Calculated properties

## AgTaF9 (space group P1)
r2SCAN+rVV10 results
remark: the magnetic order is undecided
net spin moment: 0.09 μ_B/atom

## ScZr6In (space group Pmmn)
r²SCAN results
net spin moment: 0.00 μ_B/atom

## YPt2Ga2 (space group I4/mmm)
r²SCAN results
net spin moment: 0.00 μ_B/atom

## CsMg2Se2Br (space group Pmc21)
r2SCANh results
net spin moment: 0.00 μ_B/atom

## Ge2As2Te5 (space group P-3m1)
r2SCAN+D4 results
net spin moment: 0.00 μ_B/atom

## RbMo3Se3 (space group P63/m)
r²SCAN results
net spin moment: 0.00 μ_B/atom

## NaFeO3 (space group R-3)
GGA-PBEsol results
net spin moment: 0.00 μ_B/atom

## NaAcTcO4 (space group Aem2)
r²SCAN results
net spin moment: 0.00 μ_B/atom

## CaPt(CN)2 (space group R-3m)
r²SCAN results
net spin moment: 0.00 μ_B/atom

## Sr2NiIr3 (space group P63/mmc)
r²SCAN results
remark: the magnetic order is undecided
net spin moment: 0.11 μ_B/atom

## LaMnPO (space group P4/nmm)
r2SCAN+rVV10 results
net spin moment: 0.00 μ_B/atom

## NaAgCdSe2 (space group P3m1)
r²SCAN results
net spin moment: 0.00 μ_B/atom